Simulation summary

Formula  Space group  Case  Theory  Remark  Result
orthorhombic titanium disilicide (TiSi2)  Fddd  isolated 0.64 nm thick (001) slab, axes a, b, c in increasing length, film of 3 atomic layers with an ordered Cl adsorbate layer of 5.1 atoms per nm² on top, conduction along [1-10] at 300 K  r2SCAN  not checked against measurements  ballistic conductance per width 4.99 G₀/nm; ballistic conductance per cross-sectional area 0.605 ×10¹⁵ S/m²; ratio to the bulk's ballistic conductance per area 0.973; ratio to the bulk's conductivity (at the same constant relaxation time) 0.456; ratio to the clean film's ballistic conductance (along the same crystal direction) 1.22
polar orthorhombic HfO2 (space group 29) with a cation-site Si fraction of 6.25%  -  ε = +1% (biaxial), (001) film, Hf30Si2O64 SQS supercell, uniform P reversal, oxygen moving across the cation planes via a Pbcm structure  r²SCAN+rVV10  not checked against measurements; the polar phase is strongly distorted  switching barrier 206.7 meV per formula unit; energy of the reversed state relative to the start, with the dopants left in place 1.2 meV per formula unit; spontaneous polarization (half the charge switched along c) 84.3 μC/cm²
amorphous InGaZnO4  -  Ga atom (neighbours O at 1.80, 1.86 and 1.98 Å; H at 1.55 Å; nearest metal Zn at 2.77 Å; 1.55 Å from the defect) at an O vacancy holding one H (charge -1; as H on metal; the missing O was bonded to 2 Ga and 1 Zn; nearest metals Ga at 1.6 Å, Zn at 1.6 Å, Ga at 1.9 Å, Zn at 3.6 Å and Ga at 3.8 Å)  HSE06 ΔSCF on r²SCAN geometries  not checked against measurements; a learned potential made the glass; metals trap two of the electrons, and in HSE06 such forms are almost never as stable as charge +1; includes a lasting rearrangement of the glass; without the cell's charged background, about 0.2 eV higher per unit of positive charge  core-level Ga 2p binding-energy shift (relative to its element's mean in the defect-free film) -0.31 eV
vacancy on the O sublattice at the 180° ferroelectric domain wall on (010) in polar orthorhombic (Pca2₁) HfO2  -  tetragonal order parameter reversed, polar layers unshifted, local Pbca symmetry, defect charge +2, position (0.25, 0.75, 0.25) in the nonpolar reference cell, O site with CN = 3, one defect per 53 Å² of DW  r²SCAN+rVV10  not checked against measurements; uncorrected for its images' field, which can attract the wall  binding energy to the wall (positive if they attract) -0.002 eV; size of its energy difference between the two domains 0.000 eV
Si vacancy near the interface of coherently strained Si0.75Ge0.25 on a Si(001) substrate  -  7.5 Å into the Si from interface 1, at a site bonded to 4 Si  TASK  one site in one model; the same calculation in HSE06 missed its lab check  effective correlation energy U (charge +1) 0.03 eV; effective correlation energy U (charge 0) 0.64 eV; effective correlation energy U (charge -1) 0.06 eV
β-Si3N4(0001) with 6.0 OH and 6.0 NH per nm²  -  reaction O-H* + HfCp(NMe2)3 → O-Hf(NMe2)3* + CpH (HfCp(NMe2)3 = (cyclopentadienyl)tris(dimethylamido)hafnium), 1.50 nm² cell  rev-vdW-DF2//r²SCAN+rVV10  not checked against measurements; the slab has a lower form  reaction energy (from the separated reactants to the separated products) -0.68 eV
wurtzite Ga0.75Sc0.25N with In on 16.7% of the cation sites  -  stress-free, one quasi-random Ga28Sc12In8N48 cell  r²SCAN+rVV10  -  effective coordination number of N 3.8; mean bond length of N 2.007 Å
YPt2Si2  P4/nmm  r2SCAN structure  HSE06 + Boltzmann transport with a constant relaxation time  the same calculation in r2SCAN missed its lab check on Hall coefficients for a constant mean free path  ordinary weak-field Hall coefficient at 295 K (negative if electron-like) (field along a) 1.78 ×10⁻¹⁰ m³/C; ordinary weak-field Hall coefficient at 295 K (negative if electron-like) (field along c) 0.113 ×10⁻¹⁰ m³/C; ordinary weak-field Hall coefficient at 295 K (negative if electron-like) (averaged over directions) 1.22 ×10⁻¹⁰ m³/C
perovskite CaTiO3:Y,Al (2 Y_Ca + 2 Al_Ti per 8 f.u.)  -  single stress-free SQS cell, P1, axes a_pc ≤ b_pc ≤ c_pc  PBEsol on r²SCAN+rVV10 geometries  not checked against measurements  mean Born effective charge of Y along a 3.71 e; mean Born effective charge of Y along b 3.84 e; mean Born effective charge of Y along c 3.96 e; mean Born effective charge of Ca along a 2.49 e; mean Born effective charge of Ca along b 2.52 e; mean Born effective charge of Ca along c 2.47 e
baddeleyite (zirconia)  -  As at the O position, charge +2, spin 1/2, on the O site with 3 Zr at a mean 2.09 Å, about C1 symmetry, nucleus: As with 1 O at 1.90 Å and 3 Zr at 2.58 to 2.86 Å, part of the defect and with the most spin  HSE06  this charge is never the stable one  quadrupole coupling eQVzz/h of ⁷⁵As -364 MHz; field-gradient asymmetry η 0.78; net spin on the atom (in its Voronoi cell) 0.516 electrons; net s spin on the atom (in its PAW sphere) 0.013 electrons; net p spin on the atom (in its PAW sphere) 0.292 electrons; net d spin on the atom (in its PAW sphere) 0.010 electrons
pair of neutral Zr and Pb atoms in vacuum  -  collision: head-on, energy: CM frame, electronic state: lowest found  scalar-relativistic MP2  not checked against measurements; lacks spin-orbit coupling, which matters here  distance of closest approach (at 1 eV) 2.107 Å; distance of closest approach (at 3 eV) 2.023 Å; distance of closest approach (at 30 eV) 1.564 Å; distance of closest approach (at 100 eV) 1.258 Å
monoclinic HfO2(010) between Pt(111) electrodes  -  Hf atom (bonded to 7 O at 2.05 to 2.22 Å; 5.3 Å into the monoclinic HfO2(010) from the electrode's outer plane) in a stack  r²SCAN ΔSCF  atoms' shifts narrowly missed their lab check; one small model of the interface; the oxide's binding energies are probably too high  difference of the Hf 4f binding energy from that of gaseous HfF4 (the solid's counted from the Fermi level, and the gas's from the vacuum level) -9.05 eV